DFT results

compound	space group	case	method	remark	result
gas-phase abstraction from GeCl4 by SiCl3 to form GeCl3 and SiCl4	-	-	PW6B95-D3(BJ)//ωB97X-D3(BJ)	the same calculation in ωB97M-V missed its lab check on activation energies	ΔH‡(298 K) relative to separated reactants on the doublet surface 14.7 kJ mol⁻¹
amorphous InGaZnO4	-	O atom (bonded to 2 In and 1 Ga; 2.53 Å from the defect) at an O vacancy holding two H (charge +2; as one H on metal and a hydroxyl; the missing O was bonded to 2 Ga and 1 Zn; nearest metals Ga at 1.8 Å, Ga at 1.9 Å, Zn at 2.5 Å, Zn at 3.9 Å and Ga at 3.9 Å)	LAK on r2SCAN geometries	such values missed their lab check; a learned potential made the glass	¹⁷O quadrupole coupling C_Q (eQV_zz/h) 4.01 MHz
alpha-Al2O3	R-3c	Ir on Al's site, net spin 1 μB at charge -3 and 0 μB at charge -4	HSE06 hybrid DFT	one charge is never the lowest (negative U); an unsure charge correction; one vibration describes it poorly; such values missed their lab check	SHR in charge state -3, from the geometry of charge state -4 56; effective phonon frequency ħΩ for charge state -3 in the -3/-4 configuration coordinate diagram 29 meV; SHR in charge state -4, from the geometry of charge state -3 43; effective phonon frequency ħΩ for charge state -4 in the -3/-4 configuration coordinate diagram 37 meV; PL FWHM (0 K, hole capture, initial charge -4) 0.54 eV
gaseous Rh(CNMe)	-	name: (methyl isocyanide)rhodium	ωB97M-V//ωB97X-D3(BJ)	not checked against measurements; unsure, as CCSD(T) disagrees	vertical first electron affinity -0.06 eV; adiabatic electron affinity 0.39 eV; negative-ion vertical detachment energy 0.85 eV
lanthanum- and scandium-doped Pca2_1 Hf0.5Zr0.5O2 with the two dopants on 6.25% and 6.25% of the cation sites respectively and 3.12% of the O sites vacant for charge compensation	-	no applied stress, one quasirandom Hf14Zr14La2Sc2O62 supercell, single-domain homogeneous reversal, Pbcm-mediated, O crossing from one side of the cation planes to the other	r2SCAN+rVV10	not checked against measurements; the polar phase is strongly distorted	energy barrier for polarization reversal 156.3 meV per formula unit; end-point energy difference of the switching path (final minus initial) at fixed dopant arrangement 60.6 meV per formula unit; half the switched polarization along c 71.6 μC/cm2
platinum adatom on free-standing monolayer hexagonal BN	-	-	rev-vdW-DF2	such values missed their lab check	(+/0) thermodynamic transition level above the valence band edge -0.46 eV; absolute (+1/0) transition level (vacuum level = 0) -6.44 eV; acceptor ionization energy (0/-) 3.19 eV; absolute (0/-1) transition level (vacuum level = 0) -2.78 eV
+2 charged peroxide defect (self-trapped holes) in amorphous indium gallium zinc oxide (In:Ga:Zn = 1:1:4)	-	localized within a few Å of an O site at the valence band maximum, originally coordinated by three Zn at 1.87, 1.94 and 1.96 Å	DD-PBE0	a learned potential made the glass; not checked against measurements, and a related check on crystals missed; a single hole may be bound too weakly; one site in one model; a lower form of another sort isn't counted	effective correlation energy U -1.26 eV
the gas-phase reaction [W(NH2)5]2 → 2 W(NH2)5	-	-	a collision-limit estimate on ωB97M(2)//PBE0-D3(BJ)	not checked against measurements; a ground state's spin is unsure	common logarithm of an upper bound on the high-pressure-limit rate constant in s⁻¹ at 200 °C 12.2
amorphous oxide with a metal composition of In:Ga:Zn = 10:1:1	-	Zn atom (bonded to 4 O; 3.73 Å from the defect) at interstitial H (charge -1; as a hydroxyl; nearest metals In at 2.6 Å, In at 2.6 Å, In at 2.6 Å, In at 2.7 Å and In at 3.4 Å)	r2SCAN meta-GGA	such values missed their lab check; a learned potential made the glass; it may ionize in a larger cell; metals trap two of the electrons, and in HSE06 such forms are almost never as stable as charge +1; the sign means little, as η is near 1	nuclear quadrupole coupling constant C_Q of ⁶⁷Zn 20.4 MHz; ηQ 0.98
methyl-functionalized amorphous SiO2 (model of SiOCH) with 2.8 Si-CH3/nm² and 1.4 OH/nm²	-	reaction Mo(CO)6 → Mo(CO)5* + CO, cell footprint 1.45 nm², gas pressure set to 10 Pa	transition-state theory on ωB97M-V//r2SCAN+rVV10	r2SCAN+rVV10 missed its lab check on sticking probabilities; one patch of a glass that a learned potential made; the slab may have a lower form	Ea(from adsorbed state, 250 °C) in the Arrhenius rate law 1.24 eV; log10 of the forward rate constant from the adsorbed state (s⁻¹) at 250 °C 1.6; log kb (base 10, backward reaction, s⁻¹) at 250 °C 9.5; log10 of the reaction probability per surface collision at 250 °C -10.3
Ge-doped polar orthorhombic ZrO2 (Pca2₁) with Ge on 6.25% of cation sites	-	(111) film, equibiaxial strain +2%, one SQS realization, cell contents Zr30Ge2O64	r2SCAN meta-GGA	not checked against measurements; the polar phase is strongly distorted	mean static dielectric constant at fixed strain 32.4; out-of-plane static relative permittivity of the film, strain-clamped 33.5; average high-frequency dielectric constant ε∞ 4.94; εa at fixed strain (static, long axis) 20.6; constant-strain static dielectric constant, b-axis component 35.8; static relative permittivity εr along the polar c-axis at constant strain 40.8
baddeleyite (zirconium(IV) oxide)	-	V(O), charge -1, spin 1/2, on the O site with 4 Zr at a mean 2.21 Å, about C1 symmetry, nucleus: Zr with 7 O at 2.05 to 2.29 Å, 5.81 Å from the atom with the most spin	r2SCAN on HSE06 geometries	hardly checked against measurements for such a metal; the orbital term is left out, and may be large; the isotropic part lacks core polarization; in a test radical the isotropic part was over 25% off the all-electron value	b(⁹¹Zr) (axial hf coupling, A∥ = a + 2b) 0.65 MHz